Calculated properties

formula, space group, case, expt., method, remark, ΔHf [eV atom⁻¹]
NiPt7Al4, Pm, -, -, DFT-PBEsol, -, -0.83
Ba4O3, P-43m, -, -, DFT-r2SCAN, -, -2.32
AcOBr, P4/nmm, -, -, MACE-MPA-0 (machine-learned potential), -, -3.18
TiTaCo2Al4, P4mm, -, -, DFT-PBEsol, -, -0.34
VB, Pnma, -, VB (Cmcm): formation enthalpy = -33.1 kcal/mol (298 K), RPA@r2SCAN, -, -0.84
Ti6InGaO2, Amm2, -, -, DFT-PBEsol, -, -1.34
AuGaTe2, I-42d, -, -, WC, doubtful: it includes the strain energy of another functional's geometry, -0.16
ScAu5, C2/m, -, -, DFT-r2SCAN, doubtful: it includes the strain energy of another functional's geometry, -0.42
Ag7CuAu, Cm, -, -, PET-OMat-S (machine-learned potential), -, 0.00
Sn3Ge2, R3m, -, -, DFT-PBEsol, -, 0.04
Sr4Cu4Si7Ge, Cm, -, -, DFT-HSE06, doubtful: it includes the strain energy of another functional's geometry, -0.32
NaLiMgZrSe4, P2/m, -, -, WC, doubtful: it includes the strain energy of another functional's geometry, -1.30
Sc2AlN, P63/mmc, -, -, PET-OMAD-S (machine-learned potential), -, -1.24
CsRbNaAs, P63mc, -, -, DFT-HSE06, -, -0.36
Ti4Au4Al3Tl, P-43m, -, -, DFT-PBEsol, -, -0.37
Hf4NbMoC2N4, P1, -, -, AM05, doubtful: it includes the strain energy of another functional's geometry, -1.33
Li3Ag3Au5, Cm, -, -, DFT-PBEsol, -, -0.30
ScTi4In5, P4/mmm, -, -, MACE-MPA-0 (machine-learned potential), -, -0.20
Cs2Cu2CrTe4, C2/m, -, -, DFT-HSE06, -, -0.64
MgRh2, Fd-3m, -, -, TPSS, -, -0.17
Nb8Rh, I4/mmm, -, -, DFT-PBEsol, -, -0.15
SnGeTe2, R3m, "sheet, 1 layer", -, DFT (LDA), doubtful: it includes the strain energy of another functional's geometry, 0.00
Hf2ZrTaFe8, P3m1, -, -, DFT-PBEsol, -, -0.30
V3Te2, I4/mmm, -, -, r2SCAN+rVV10, doubtful: it includes the strain energy of another functional's geometry, -0.24
SrLa4, I4/mmm, -, -, optB88-vdW, doubtful: it includes the strain energy of another functional's geometry, 0.04
Ta2NbW13, Amm2, -, -, MACE-MPA-0 (machine-learned potential), -, -0.06
Au2Zn3, P-3m1, -, -, DFT-PBEsol, -, -0.18
NiSbAs, Pmn21, -, -, SCAN+rVV10, doubtful: it includes the strain energy of another functional's geometry, -0.26
Cu2HfP2, P-3m1, -, -, PET-OMAD-S (machine-learned potential), -, -0.67
IrIn2, I4/mcm, -, -, DFT-PBEsol, -, -0.15
CsNpCuS3, Cmcm, -, -, DFT-r2SCAN, doubtful: it includes the strain energy of another functional's geometry, -1.57
Y5CN4, R-3m, -, -, DFT-HSE06, doubtful: it includes the strain energy of another functional's geometry, -1.44